Relaxed structures from a DFT study of the reaction N-AlMeCl* + NH2 → N-AlMe(NH2)* + Cl (ligand's substitution by a radical; following N-H* + AlMe2Cl → N-AlMeCl* + CH4; the grafted Al is bonded to one N and one NH2 of the surface) on AlN(10-10), with one NH2 on each top Al and one H on each top N

They can include metastable forms, forms that only their symmetry keeps from distorting, and reference structures, such as a clean host or a free molecule. Many lattices were held, and may come from another functional. Learned potentials proposed many of the starting structures, and made any amorphous part.

A slab (49 Al, 1 C, 40 H and 61 N atoms), relaxed in r2SCAN+rVV10 with the first 72 atoms held:
151
Lattice="10.556 0 0 -4.6852 8.7729 0 0 0 30" pbc="T T F"
H 1.182 0.505 6
H 3.92 1.971 6
H 6.657 3.428 6
H -1.161 4.895 6
H 1.577 6.352 6
H 4.315 7.818 6
H 2.739 0.37 6.476
H 5.476 1.83 6.475
H 8.215 3.294 6.476
H 0.396 4.754 6.476
H 3.135 6.218 6.476
H 5.872 7.679 6.476
N 1.778 0.233 6.77
N 4.515 1.695 6.77
N 7.253 3.156 6.77
N -0.566 4.62 6.77
N 2.173 6.081 6.771
N 4.91 7.544 6.77
H 8.093 1.277 7.665
H 0.274 2.738 7.665
H 3.012 4.201 7.665
H 5.75 5.662 7.665
H -2.068 7.125 7.665
H 0.67 8.586 7.665
Al 1.391 0.721 8.49
Al 4.128 2.183 8.49
Al 6.866 3.645 8.49
Al -0.952 5.107 8.49
Al 1.786 6.569 8.49
Al 4.524 8.031 8.49
N 8.298 0.921 8.608
N 0.48 2.384 8.607
N 3.218 3.846 8.607
N 5.956 5.308 8.607
N -1.863 6.77 8.607
N 0.875 8.232 8.607
N 3.023 0.95 9.423
N 5.761 2.412 9.423
N -2.057 3.875 9.423
N 0.681 5.337 9.423
N 3.418 6.799 9.423
N -4.4 8.261 9.423
Al 6.633 0.752 9.457
Al 9.371 2.214 9.457
Al 1.553 3.676 9.457
Al 4.29 5.138 9.457
Al 7.028 6.6 9.457
Al -0.79 8.062 9.457
Al 0.003 0.001 11.213
N 6.924 0.212 11.232
Al 2.741 1.463 11.213
N -0.894 1.674 11.232
Al 5.479 2.925 11.213
N 1.844 3.136 11.232
Al -2.339 4.387 11.213
N 4.581 4.598 11.232
Al 0.398 5.849 11.213
N -3.237 6.06 11.232
Al 3.136 7.311 11.213
N -0.499 7.522 11.232
Al 5.278 0.001 12.131
N 1.648 0.214 12.116
Al 8.016 1.463 12.131
N 4.386 1.676 12.116
Al 0.198 2.925 12.131
N 7.124 3.138 12.116
Al 2.936 4.387 12.131
N -0.694 4.6 12.116
Al 5.673 5.849 12.131
N 2.043 6.062 12.116
Al -2.145 7.311 12.131
N 4.781 7.524 12.116
Al 1.368 0.732 13.902
N 8.294 0.943 13.916
Al 4.108 2.193 13.9
N 0.476 2.407 13.92
Al 6.847 3.658 13.904
N 3.215 3.867 13.918
Al -0.966 5.122 13.909
N 5.95 5.33 13.919
Al 1.766 6.579 13.91
N -1.866 6.791 13.915
Al 4.497 8.039 13.906
N 0.873 8.253 13.919
Al 6.655 0.726 14.817
N 3.019 0.938 14.791
Al -1.174 2.197 14.814
N 5.756 2.401 14.795
Al 1.567 3.662 14.818
N -2.061 3.872 14.799
Al 4.303 5.121 14.818
N 0.677 5.334 14.818
Al -3.511 6.581 14.816
N 3.407 6.792 14.819
Al -0.774 8.032 14.816
N 6.143 8.251 14.793
Al 10.532 0.024 16.56
N 6.934 0.204 16.611
Al 2.726 1.493 16.558
N 9.644 1.673 16.602
Al 5.459 2.952 16.562
N 1.846 3.149 16.604
Al -2.344 4.419 16.574
N 4.58 4.608 16.606
Al 0.426 5.858 16.619
N -3.222 6.073 16.604
Al 3.099 7.292 16.615
N -0.49 7.507 16.606
N 1.646 0.202 17.375
N 4.399 1.646 17.404
N 7.123 3.136 17.395
N -0.683 4.564 17.431
N 4.791 7.501 17.426
Al 8.005 1.471 17.531
Al 0.214 2.883 17.523
Al 2.944 4.385 17.539
Al 5.703 5.823 17.527
Al -2.135 7.326 17.534
Al 0.598 8.761 17.48
N 2.045 6.057 17.561
H 1.444 0.586 18.31
H 4.16 2.015 18.338
H 6.894 3.503 18.332
H -0.781 4.86 18.411
H 4.656 7.782 18.399
N 0.551 2.343 19.226
N 3.345 3.753 19.219
N 6.088 5.283 19.235
N 8.05 1.22 19.336
N -1.877 7.133 19.321
N 0.892 8.246 19.264
Al 1.79 6.53 19.409
H 4.296 3.922 19.535
H 7 5.61 19.549
H 6.149 0.199 19.707
H 1.454 2.382 19.678
H -0.03 8.18 19.709
H -0.153 1.952 19.834
H -1.25 6.457 19.759
H 8.421 0.45 19.874
H 8.018 2.035 19.938
H 2.736 3.937 20.008
H 0.522 4.415 20.018
H 5.44 5.465 19.992
H -2.565 7.452 19.99
N 0.528 5.423 20.169
H 4.271 7.282 20.284
C 3.318 6.875 20.641
H 0.363 5.564 21.161
H 3.576 5.95 21.173
H 2.962 7.572 21.415

A slab (49 Al, 1 C, 40 H and 61 N atoms), relaxed in r2SCAN+rVV10 with the first 72 atoms held:
151
Lattice="10.556 0 0 -4.6852 8.7729 0 0 0 30" pbc="T T F"
H 1.182 0.505 6
H 3.92 1.971 6
H 6.657 3.428 6
H -1.161 4.895 6
H 1.577 6.352 6
H 4.315 7.818 6
H 2.739 0.37 6.476
H 5.476 1.83 6.475
H 8.215 3.294 6.476
H 0.396 4.754 6.476
H 3.135 6.218 6.476
H 5.872 7.679 6.476
N 1.778 0.233 6.77
N 4.515 1.695 6.77
N 7.253 3.156 6.77
N -0.566 4.62 6.77
N 2.173 6.081 6.771
N 4.91 7.544 6.77
H 8.093 1.277 7.665
H 0.274 2.738 7.665
H 3.012 4.201 7.665
H 5.75 5.662 7.665
H -2.068 7.125 7.665
H 0.67 8.586 7.665
Al 1.391 0.721 8.49
Al 4.128 2.183 8.49
Al 6.866 3.645 8.49
Al -0.952 5.107 8.49
Al 1.786 6.569 8.49
Al 4.524 8.031 8.49
N 8.298 0.921 8.608
N 0.48 2.384 8.607
N 3.218 3.846 8.607
N 5.956 5.308 8.607
N -1.863 6.77 8.607
N 0.875 8.232 8.607
N 3.023 0.95 9.423
N 5.761 2.412 9.423
N -2.057 3.875 9.423
N 0.681 5.337 9.423
N 3.418 6.799 9.423
N -4.4 8.261 9.423
Al 6.633 0.752 9.457
Al 9.371 2.214 9.457
Al 1.553 3.676 9.457
Al 4.29 5.138 9.457
Al 7.028 6.6 9.457
Al -0.79 8.062 9.457
Al 0.003 0.001 11.213
N 6.924 0.212 11.232
Al 2.741 1.463 11.213
N -0.894 1.674 11.232
Al 5.479 2.925 11.213
N 1.844 3.136 11.232
Al -2.339 4.387 11.213
N 4.581 4.598 11.232
Al 0.398 5.849 11.213
N -3.237 6.06 11.232
Al 3.136 7.311 11.213
N -0.499 7.522 11.232
Al 5.278 0.001 12.131
N 1.648 0.214 12.116
Al 8.016 1.463 12.131
N 4.386 1.676 12.116
Al 0.198 2.925 12.131
N 7.124 3.138 12.116
Al 2.936 4.387 12.131
N -0.694 4.6 12.116
Al 5.673 5.849 12.131
N 2.043 6.062 12.116
Al -2.145 7.311 12.131
N 4.781 7.524 12.116
Al 1.372 0.732 13.906
N 8.293 0.944 13.915
Al 4.109 2.193 13.904
N 0.475 2.404 13.917
Al 6.848 3.656 13.908
N 3.214 3.866 13.916
Al -0.969 5.122 13.908
N 5.952 5.328 13.918
Al 1.766 6.579 13.908
N -1.867 6.792 13.916
Al 4.501 8.042 13.906
N 0.871 8.253 13.919
Al 6.651 0.728 14.816
N 3.022 0.941 14.805
Al 9.381 2.195 14.814
N 5.753 2.401 14.805
Al 1.563 3.659 14.809
N -2.06 3.872 14.806
Al 4.304 5.121 14.811
N 0.674 5.333 14.809
Al -3.511 6.579 14.816
N 3.413 6.794 14.806
Al -0.774 8.035 14.818
N -4.407 8.252 14.8
Al 10.533 0.022 16.569
N 6.932 0.21 16.603
Al 2.733 1.484 16.578
N 9.644 1.667 16.598
Al 5.468 2.943 16.578
N 1.844 3.133 16.592
Al -2.339 4.42 16.585
N 4.58 4.595 16.599
Al 0.422 5.875 16.606
N -3.229 6.071 16.606
Al 3.098 7.305 16.598
N -0.505 7.517 16.607
N 1.641 0.21 17.414
N 4.409 1.634 17.449
N 7.134 3.135 17.405
N -0.671 4.581 17.431
N 4.789 7.495 17.419
Al 8.002 1.461 17.534
Al 0.203 2.889 17.512
Al 2.918 4.411 17.466
Al 5.693 5.816 17.524
N 2.044 6.07 17.495
Al -2.144 7.318 17.535
Al 0.625 8.718 17.515
H 6.897 3.489 18.346
H 1.493 0.585 18.361
H 4.234 1.965 18.403
H -0.722 4.839 18.428
H 4.635 7.775 18.391
N 0.459 2.343 19.246
N 6.015 5.241 19.232
N 8.04 1.138 19.318
N 2.964 4.161 19.293
N -1.922 7.086 19.325
N 0.917 8.08 19.252
Al 1.924 6.284 19.44
H -0.226 1.643 19.526
H 2.395 3.387 19.635
H 6.907 5.578 19.586
H -0.014 7.953 19.666
H 6.107 0.014 19.788
H 8.228 0.282 19.819
H 3.848 4.134 19.786
H -1.44 6.308 19.762
H 0.343 3.096 19.919
H 8.144 1.91 19.965
H 5.341 5.425 19.965
H -2.583 7.48 19.982
H 4.364 7.274 20.315
N 0.527 5.443 20.351
C 3.391 6.905 20.663
H 0.857 4.679 20.933
H 0.056 6.067 21.001
H 3.629 6.059 21.323
H 2.991 7.682 21.331

A slab (49 Al, 1 C, 40 H and 61 N atoms), relaxed in r2SCAN+rVV10 with the first 72 atoms held:
151
Lattice="10.556 0 0 -4.6852 8.7729 0 0 0 30" pbc="T T F"
H 1.182 0.505 6
H 3.92 1.971 6
H 6.657 3.428 6
H -1.161 4.895 6
H 1.577 6.352 6
H 4.315 7.818 6
H 2.739 0.37 6.476
H 5.476 1.83 6.475
H 8.215 3.294 6.476
H 0.396 4.754 6.476
H 3.135 6.218 6.476
H 5.872 7.679 6.476
N 1.778 0.233 6.77
N 4.515 1.695 6.77
N 7.253 3.156 6.77
N -0.566 4.62 6.77
N 2.173 6.081 6.771
N 4.91 7.544 6.77
H 8.093 1.277 7.665
H 0.274 2.738 7.665
H 3.012 4.201 7.665
H 5.75 5.662 7.665
H -2.068 7.125 7.665
H 0.67 8.586 7.665
Al 1.391 0.721 8.49
Al 4.128 2.183 8.49
Al 6.866 3.645 8.49
Al -0.952 5.107 8.49
Al 1.786 6.569 8.49
Al 4.524 8.031 8.49
N 8.298 0.921 8.608
N 0.48 2.384 8.607
N 3.218 3.846 8.607
N 5.956 5.308 8.607
N -1.863 6.77 8.607
N 0.875 8.232 8.607
N 3.023 0.95 9.423
N 5.761 2.412 9.423
N -2.057 3.875 9.423
N 0.681 5.337 9.423
N 3.418 6.799 9.423
N -4.4 8.261 9.423
Al 6.633 0.752 9.457
Al 9.371 2.214 9.457
Al 1.553 3.676 9.457
Al 4.29 5.138 9.457
Al 7.028 6.6 9.457
Al -0.79 8.062 9.457
Al 0.003 0.001 11.213
N 6.924 0.212 11.232
Al 2.741 1.463 11.213
N -0.894 1.674 11.232
Al 5.479 2.925 11.213
N 1.844 3.136 11.232
Al -2.339 4.387 11.213
N 4.581 4.598 11.232
Al 0.398 5.849 11.213
N -3.237 6.06 11.232
Al 3.136 7.311 11.213
N -0.499 7.522 11.232
Al 5.278 0.001 12.131
N 1.648 0.214 12.116
Al 8.016 1.463 12.131
N 4.386 1.676 12.116
Al 0.198 2.925 12.131
N 7.124 3.138 12.116
Al 2.936 4.387 12.131
N -0.694 4.6 12.116
Al 5.673 5.849 12.131
N 2.043 6.062 12.116
Al -2.145 7.311 12.131
N 4.781 7.524 12.116
Al 1.369 0.731 13.902
N 8.294 0.944 13.916
Al 4.109 2.194 13.9
N 0.475 2.406 13.92
Al 6.85 3.659 13.905
N 3.213 3.868 13.919
Al -0.966 5.121 13.91
N 5.95 5.329 13.919
Al 1.765 6.579 13.91
N -1.867 6.79 13.915
Al 4.497 8.041 13.906
N 0.872 8.252 13.919
Al 6.653 0.727 14.814
N 3.021 0.939 14.79
Al 9.381 2.196 14.818
N 5.757 2.403 14.795
Al 1.565 3.661 14.817
N -2.059 3.873 14.806
Al 4.302 5.123 14.815
N 0.677 5.334 14.819
Al -3.511 6.58 14.817
N 3.407 6.793 14.815
Al -0.774 8.032 14.815
N 6.144 8.25 14.792
Al 10.534 0.025 16.559
N 6.933 0.2 16.604
Al 2.725 1.49 16.556
N 9.64 1.671 16.607
Al 5.462 2.957 16.561
N 1.839 3.143 16.604
Al -2.338 4.419 16.586
N 4.576 4.611 16.603
Al 0.427 5.86 16.621
N -3.223 6.071 16.607
Al 3.101 7.293 16.611
N -0.495 7.506 16.605
N 1.645 0.207 17.374
N 4.405 1.641 17.395
N 7.125 3.135 17.4
N -0.675 4.57 17.443
N 4.793 7.502 17.423
Al 7.995 1.464 17.53
Al 0.206 2.886 17.527
Al 2.936 4.381 17.525
Al 5.7 5.822 17.525
Al -2.144 7.331 17.531
Al 0.602 8.752 17.476
N 2.051 6.058 17.555
H 1.449 0.607 18.309
H 4.206 2.027 18.327
H 6.887 3.498 18.338
H -0.733 4.858 18.434
H 4.658 7.786 18.395
N 0.458 2.191 19.207
N 3.194 3.799 19.235
N 6.045 5.265 19.235
N 8.027 1.168 19.328
N -1.92 7.158 19.326
N 0.864 8.212 19.256
Al 1.794 6.496 19.414
H -0.379 1.727 19.556
H 2.703 3.017 19.644
H 6.935 5.617 19.581
H 6.076 0.171 19.738
H -0.076 8.113 19.662
H 4.048 3.959 19.751
H -1.386 6.415 19.77
H 8.271 0.339 19.852
H 8.025 1.956 19.964
H 0.851 2.704 19.983
H 5.372 5.43 19.974
H -2.619 7.515 19.965
N 0.448 5.496 20.203
H 4.287 7.24 20.297
H 0.688 4.537 20.422
C 3.317 6.865 20.643
H 0.132 5.897 21.083
H 3.535 5.942 21.194
H 2.964 7.582 21.399

A slab (49 Al, 1 C, 40 H and 61 N atoms), relaxed in r2SCAN+rVV10 with the first 72 atoms held:
151
Lattice="10.556 0 0 -4.6852 8.7729 0 0 0 30" pbc="T T F"
H 1.182 0.505 6
H 3.92 1.971 6
H 6.657 3.428 6
H -1.161 4.895 6
H 1.577 6.352 6
H 4.315 7.818 6
H 2.739 0.37 6.476
H 5.476 1.83 6.475
H 8.215 3.294 6.476
H 0.396 4.754 6.476
H 3.135 6.218 6.476
H 5.872 7.679 6.476
N 1.778 0.233 6.77
N 4.515 1.695 6.77
N 7.253 3.156 6.77
N -0.566 4.62 6.77
N 2.173 6.081 6.771
N 4.91 7.544 6.77
H 8.093 1.277 7.665
H 0.274 2.738 7.665
H 3.012 4.201 7.665
H 5.75 5.662 7.665
H -2.068 7.125 7.665
H 0.67 8.586 7.665
Al 1.391 0.721 8.49
Al 4.128 2.183 8.49
Al 6.866 3.645 8.49
Al -0.952 5.107 8.49
Al 1.786 6.569 8.49
Al 4.524 8.031 8.49
N 8.298 0.921 8.608
N 0.48 2.384 8.607
N 3.218 3.846 8.607
N 5.956 5.308 8.607
N -1.863 6.77 8.607
N 0.875 8.232 8.607
N 3.023 0.95 9.423
N 5.761 2.412 9.423
N -2.057 3.875 9.423
N 0.681 5.337 9.423
N 3.418 6.799 9.423
N -4.4 8.261 9.423
Al 6.633 0.752 9.457
Al 9.371 2.214 9.457
Al 1.553 3.676 9.457
Al 4.29 5.138 9.457
Al 7.028 6.6 9.457
Al -0.79 8.062 9.457
Al 0.003 0.001 11.213
N 6.924 0.212 11.232
Al 2.741 1.463 11.213
N -0.894 1.674 11.232
Al 5.479 2.925 11.213
N 1.844 3.136 11.232
Al -2.339 4.387 11.213
N 4.581 4.598 11.232
Al 0.398 5.849 11.213
N -3.237 6.06 11.232
Al 3.136 7.311 11.213
N -0.499 7.522 11.232
Al 5.278 0.001 12.131
N 1.648 0.214 12.116
Al 8.016 1.463 12.131
N 4.386 1.676 12.116
Al 0.198 2.925 12.131
N 7.124 3.138 12.116
Al 2.936 4.387 12.131
N -0.694 4.6 12.116
Al 5.673 5.849 12.131
N 2.043 6.062 12.116
Al -2.145 7.311 12.131
N 4.781 7.524 12.116
Al 1.368 0.732 13.902
N 8.294 0.943 13.916
Al 4.109 2.193 13.9
N 0.476 2.408 13.92
Al 6.847 3.658 13.904
N 3.214 3.868 13.918
Al -0.967 5.122 13.909
N 5.95 5.33 13.919
Al 1.765 6.579 13.91
N -1.867 6.791 13.915
Al 4.496 8.04 13.906
N 0.873 8.253 13.92
Al 6.654 0.727 14.817
N 3.019 0.939 14.791
Al 9.381 2.197 14.814
N 5.756 2.401 14.795
Al 1.567 3.662 14.818
N -2.061 3.872 14.799
Al 4.302 5.122 14.818
N 0.676 5.335 14.818
Al -3.511 6.582 14.816
N 3.406 6.793 14.819
Al -0.774 8.033 14.816
N 6.143 8.252 14.793
Al 10.532 0.025 16.56
N 6.934 0.205 16.611
Al 2.725 1.493 16.558
N 9.643 1.674 16.602
Al 5.459 2.953 16.561
N 1.845 3.15 16.604
Al -2.345 4.42 16.574
N 4.58 4.609 16.605
Al 0.425 5.858 16.62
N -3.222 6.075 16.604
Al 3.098 7.294 16.614
N -0.49 7.508 16.606
N 1.645 0.203 17.375
N 4.398 1.647 17.404
N 7.122 3.138 17.395
N -0.684 4.565 17.432
N 4.79 7.503 17.425
Al 8.004 1.474 17.531
Al 0.213 2.884 17.524
Al 2.944 4.386 17.539
Al 5.702 5.825 17.526
Al -2.135 7.328 17.534
Al 0.598 8.762 17.479
N 2.045 6.058 17.561
H 1.442 0.588 18.31
H 4.16 2.018 18.338
H 6.892 3.505 18.332
H -0.782 4.861 18.413
H 4.653 7.781 18.399
N 0.561 2.343 19.224
N 3.35 3.756 19.219
N 6.088 5.288 19.234
N 8.05 1.226 19.337
N -1.877 7.14 19.321
N 0.892 8.248 19.263
Al 1.79 6.532 19.407
H 4.301 3.928 19.532
H 7.002 5.611 19.542
H 6.151 0.2 19.705
H 1.469 2.383 19.666
H -0.03 8.185 19.709
H -0.138 1.963 19.846
H -1.252 6.464 19.761
H 8.44 0.464 19.874
H 8.014 2.044 19.935
H 2.742 3.939 20.008
H 0.528 4.417 20.016
H 5.445 5.474 19.994
H -2.569 7.456 19.987
N 0.53 5.424 20.17
H 4.274 7.285 20.269
C 3.323 6.878 20.631
H 0.37 5.562 21.164
H 3.584 5.956 21.164
H 2.971 7.578 21.403
